Simulation summary

- reaction RhCp(CO)2* + O* → Rh(cyclo[CCHCHCHCH])(CO)2* + OH* on Rh(211): RPBE//rev-vdW-DF2 (remark: this method puts whole depositions too far uphill; a bond is so stretched that an adsorbate may be little more than its pieces) reaction energy (each species adsorbed separately) 0.17 eV
- a-InGaZnO₄ at a low density of 4.75 g/cm³, Ga atom (with a share of the trapped electrons; neighbours O at 1.89, 1.90 and 1.91 Å; nearest metal Zn at 2.49 Å; 3.44 Å from the defect) at interstitial H (charge -1; as a hydroxyl; nearest metals In at 2.5 Å, Zn at 2.6 Å, In at 2.8 Å, Zn at 2.8 Å and Zn at 2.8 Å): r2SCAN meta-GGA (remark: not checked against measurements; a learned potential made the glass; metals trap two of the electrons, and in HSE06 such forms are almost never as stable as charge +1; includes a lasting rearrangement of the glass; without the cell's charged background, about 0.2 eV higher per unit of positive charge; with the core hole its sign may differ) initial-state Ga 1s binding-energy shift (relative to its element's mean in the defect-free film) -0.49 eV, initial-state Ga 1s binding-energy shift (relative to the same atom without the defect) -0.86 eV
- amorphous phase of LaAlO₃, reaction La-O + H2O → La-OH + H-O of one molecule with one La-O bond, mean over 3 typical bonds: r²SCAN on r²SCAN+rVV10 geometries (remark: the same calculation in r2SCAN+rVV10 missed its lab check on reaction energies; a learned potential made the glass; the search is unsure in glasses with a metal; many such bonds gave no path; at some sites the attacked bond doesn't fully break; at some sites it includes a lasting rearrangement of the glass) reaction energy (from the free gas and the empty glass, negative if favourable) -0.12 eV
- NH adsorbate layer on the mixed Mo–Si termination of tetragonal MoSi₂(110), 1.25 nm² cell: optB88-vdW//rev-vdW-DF2 (remark: not checked against measurements; the surface itself rearranges; may be far too high, as forms that rebuild the surface were set aside) mean formation energy per adsorbate (14.4 per nm², against NH3(g) and H2(g)) 0.00 eV
- an O dangling bond (backed by one Si) near the interface of SiO2 on Si(001), 3.8 Å into the amorphous SiO2 from interface 1, total charge 0, reaction: O-H → bare O + H on a nearby anion: HSE06 + transition-state theory with a kT/h prefactor (remark: one path at one site in one model; a route with other bond changes is lower; not checked against measurements) log10 of the zero-point-corrected forward rate per second (at 125 °C) -18.7, log10 of the zero-point-corrected forward rate per second (at 400 °C) -5.6
- β-Ga2O3 (space group C2/m), N on O's site, threefold (two tetrahedral Ga neighbors) O site, charge +1, N relaxed off the site, no free-carrier scattering, 1e20 defects/cm³: HSE06 (partly with r²SCAN force constants) + T-matrix and Boltzmann transport (remark: the same calculation in r2SCAN missed its lab check on dopants that give free carriers) mean phonon-defect scattering rate from the mass change alone (1.5 THz) 0.00029 ns⁻¹, mean phonon-defect scattering rate from the mass change alone (2 THz) 0.0010 ns⁻¹, mean phonon-defect scattering rate from the mass change alone (3 THz) 0.0042 ns⁻¹, mean phonon-defect scattering rate from the mass change alone (4 THz) 0.015 ns⁻¹, mean phonon-defect scattering rate from the mass change alone (6 THz) 0.34 ns⁻¹
- an isolated pair of neutral N and Zn atoms, lowest electronic state found, the interaction energy over the bare nuclei's repulsion: scalar-relativistic r²SCAN (remark: not checked against measurements) screening function (1.5 Å apart) 0.000719, screening function (1.6 Å apart) 0.000342, screening function (1.8 Å apart) -0.000180, screening function (2 Å apart) -0.000319
- SiH3(NMe2) adsorbed on bare hexagonal La2O3(0001), coverage 0.83 per nm², intact: ωB97M-V//r²SCAN+rVV10 (remark: not checked against measurements) adsorption energy (negative if bound) -1.26 eV
- CH₃NC(CH₃)NCH* + O* → CH₃NC(CH₃)NC* + OH* on Ru(101̄5): optB88-vdW//rev-vdW-DF2 (remark: not checked against measurements) reaction energy (each species adsorbed separately) -0.04 eV
- Cl_O in amorphous In-Ga-Zn-O (In:Ga:Zn = 1:3:2), at an O site originally bonded to Ga at 1.89 Å, Zn at 1.99 Å, Zn at 1.99 Å, Zn at 2.00 Å, Fermi level at the conduction band minimum, against ½Cl2 and ½O2: HSE06 hybrid DFT (remark: a learned potential made the glass; not checked against measurements; one site in one model; includes a lasting rearrangement of the glass) formation energy (charge +1) 2.08 eV
- Hf-substituted perovskite SrTiO₃ (1 Hf on Ti sites per 4 formula units), (001) film at 0% biaxial strain, space group P1: r²SCAN+rVV10 (remark: not checked against measurements; for one orientation of the dopants) effective coordination number of Hf 6, largest displacement of Hf from its ideal site 0.03 Å, mean bond length of Ti 1.950 Å, shortest bond of Ti 1.862 Å, effective coordination number of Ti 5.7, largest displacement of Ti from its ideal site 0.13 Å
- the gas-phase ion-pair formation e⁻ + VOBr → VO⁺ + Br⁻ + e⁻: B2GP-PLYP-D3(BJ)//ωB97X-D3(BJ) (remark: not checked against measurements) thermochemical threshold energy at 0 K 7.84 eV
- gaseous Mn(EtCp)2, name: bis(ethylcyclopentadienyl)manganese: B2GP-PLYP-D3(BJ)//ωB97X-D3(BJ) (remark: this method's mean absolute error is over its lab check's limit; a ground state's spin is unsure) adiabatic ionization energy 5.51 eV
- a Si dangling bond (backed by two N and one O) near the interface of Si2N2O on Si(001), 3.5 Å into the amorphous Si2N2O from interface 1, total charge 0, reaction: Si• + H2O → Si-OH + H: HSE06 hybrid DFT (remark: one path at one site in one model; the released atom ends up bonded, not free; not checked against measurements) forward barrier 1.18 eV, reverse barrier 1.25 eV, reaction energy (final less initial state) -0.07 eV
- gaseous RhF4, name: rhodium tetrafluoride: binary-encounter-Bethe (BEB) theory on Hartree-Fock orbitals with an ωB97M-V threshold (remark: not checked against measurements; Hartree-Fock's electronic state may differ from DFT's) peak total electron-impact ionization cross section 7.16 Å², electron energy at the peak of the ionization cross section 126 eV
- amorphous mixed oxide of indium, gallium and zinc in the atomic proportions 3:1:1, O vacancy holding one H (charge 0; as H on metal; the missing O was bonded to 3 In; nearest metals In at 2.0 Å, In at 2.1 Å, In at 2.1 Å, Ga at 3.5 Å and In at 3.8 Å): LAK on r²SCAN geometries (remark: not checked against measurements; a learned potential made the glass; it may ionize in a larger cell; this form is never the stable one in HSE06) standard deviation of the whole ESR pattern from In, Ga and H hyperfine splittings 496.5 mT, standard deviation of the whole ESR pattern from In, Ga and H hyperfine splittings (without the nucleus that adds most) 25.4 mT, participation ratio of the spin (as a share of a cell of about 170 atoms) 0.034